DFT results

We ran LDA on SnAs₂Se₂Te₂ [R3m] and found that its E_form is -0.14 eV atom⁻¹.